DFT results

crystal, space group, system, method, result, lab value
Li3NbS2Te2, Cmm2, -, PET-OMat-S (machine-learned potential), frequency of the lowest Γ-point optical mode (negative values denote imaginary frequencies) 45.17 1/cm, -
4H-ZnSe, P63mc, +1.2% biaxial strain in the (0001) plane, DFT (PBEsol), frequency of the lowest Γ-point optical mode (negative values denote imaginary frequencies) 41.98 1/cm, -
HfZr2TiO8, "C222, #21", +1.5% shear strain between [010] and [100], DFT (PBEsol), frequency of the lowest Γ-point optical mode (negative values denote imaginary frequencies) 91.25 1/cm; direction-averaged optical dielectric constant 4.873; static refractive index n(0) averaged over directions 2.208, -
Hf2TiVO8, "P2/m, #10", -, SevenNet-0 (machine-learned potential), frequency of the lowest Γ-point optical mode (negative values denote imaginary frequencies) -144.8 1/cm, -
Sc2ZnGeO6, "P-6m2, #187", -, MACE-MPA-0 (machine-learned potential), frequency of the lowest Γ-point optical mode (negative values denote imaginary frequencies) -42.90 1/cm, -
GeSiO4, "P-421m, #113", "+1.5% uniaxial strain along [001], other dimensions held", DFT (PBEsol), frequency of the lowest Γ-point optical mode (negative values denote imaginary frequencies) 193.5 1/cm; direction-averaged optical dielectric constant 3.966; static refractive index n(0) averaged over directions 1.992; Δn (ne − no) 0.077, -
CuAlTe2 (copper aluminum ditelluride), "R3m, #160", -, PET-MAD-S 1.6 (machine-learned potential), frequency of the lowest Γ-point optical mode (negative values denote imaginary frequencies) 46.77 1/cm, -
MoS2 (molybdenum disulfide), -, "two-dimensional (2D) nanosheet, -2.4% biaxial strain in its plane", RPBE, frequency of the lowest Γ-point optical mode (negative values denote imaginary frequencies) 276.1 1/cm, -
zircon-type hafnium silicate, -, +2.25% shear strain between [100] and [001], PET-OMat-S (machine-learned potential), frequency of the lowest Γ-point optical mode (negative values denote imaginary frequencies) 143.6 1/cm, -
WSnO4, "P4/mmm, #123", -, DFT (PBE), frequency of the lowest Γ-point optical mode (negative values denote imaginary frequencies) 127.4 1/cm, -
Cu2AlGaO4, P-3m1, -, DFT (PBE), frequency of the lowest Γ-point optical mode (negative values denote imaginary frequencies) 60.99 1/cm; direction-averaged optical dielectric constant 5.642, -
MoP, P-6m2, -, DFT (PBE), frequency of the lowest Γ-point optical mode (negative values denote imaginary frequencies) 396.7 1/cm, -
Ag3HBr2, "P-3m1, #164", -, RPBE, frequency of the lowest Γ-point optical mode (negative values denote imaginary frequencies) -624.2 1/cm, -
KLaTi2O6, "P4/mmm, #123", -1.2% biaxial strain in the (001) plane, DFT (PBEsol), frequency of the lowest Γ-point optical mode (negative values denote imaginary frequencies) 92.21 1/cm; direction-averaged optical dielectric constant 6.442; static refractive index n(0) averaged over directions 2.538; Δn (ne − no) -0.023, -
NaBrF2, R-3m, -, PBE+SOC, frequency of the lowest Γ-point optical mode (negative values denote imaginary frequencies) -46.80 1/cm, -
matlockite (PbFCl), "P4/nmm, #129", -3% biaxial strain in the (100) plane, r2SCAN meta-GGA, frequency of the lowest Γ-point optical mode (negative values denote imaginary frequencies) 43.41 1/cm; direction-averaged optical dielectric constant 4.366; static refractive index n(0) averaged over directions 2.090, "unstrained PbFCl (P4/nmm): refractive index 2.15 (single crystal, at 420 nm)"
Au4Al5Sn3, "P-42m, #111", -, PET-OMat-S (machine-learned potential), frequency of the lowest Γ-point optical mode (negative values denote imaginary frequencies) 55.45 1/cm, -
SnGeSi6, "R3m, #160", -, GFN1-xTB (tight binding), frequency of the lowest Γ-point optical mode (negative values denote imaginary frequencies) 60.64 1/cm, -
Rh4PbAs, R-3m, -, PET-OMat-S (machine-learned potential), frequency of the lowest Γ-point optical mode (negative values denote imaginary frequencies) 69.13 1/cm, -
FeCoPtNi, "Pm, #6", -, EAM (force field), frequency of the lowest Γ-point optical mode (negative values denote imaginary frequencies) 51.65 1/cm, -
Al3PAs2, "Imm2, #44", -, DFT (PBEsol), frequency of the lowest Γ-point optical mode (negative values denote imaginary frequencies) 92.12 1/cm; direction-averaged optical dielectric constant 9.125; static refractive index n(0) averaged over directions 3.021, -
Al2PAs, "R3m, #160", -1% biaxial strain in the (0001) plane, DFT (PBEsol), frequency of the lowest Γ-point optical mode (negative values denote imaginary frequencies) 84.07 1/cm; direction-averaged optical dielectric constant 8.868, -
Si5CGe4, "Imm2, #44", +1% biaxial strain in the (001) plane, DFT (PBEsol), frequency of the lowest Γ-point optical mode (negative values denote imaginary frequencies) 63.47 1/cm, -
WGa3, I4/mmm, -, PW91, frequency of the lowest Γ-point optical mode (negative values denote imaginary frequencies) 96.85 1/cm, -